PET-OMat-S (machine-learned potential) run on RhLiSe2 (P-3m1) finished: bulk modulus B0 = 55 GPa